First-principles data

Formula	Symmetry	System	Method	Result
LiVF₆	C2/m, no. 12	(0 1 0) surface plane, t_film = 10.8 Å	HISS	computed band gap 5.4 eV
Ti₄SnTe₈	F4̄3m, no. 216	-	GGA-PBEsol	density of states within about 0.4 eV of the Fermi level 0.646 states/eV per atom; spin polarisation near the Fermi level 24.52 %; shear modulus (Hill average) 25.56 GPa; Young's modulus (Hill average) 64.92 GPa; elastic constant C11 74.51 GPa; elastic constant C12 33.38 GPa
Co3Al4	R-3m	(10-11) surface, 6.8 Å film	r²SCAN	mean distance to the nearest neighbour 2.374 Å; distance between the film's outermost nuclei 5.770 Å; shortest distance between two atoms 2.331 Å
FrNbF6	R-3	-	GGA-PBEsol	volume 20 Å³/atom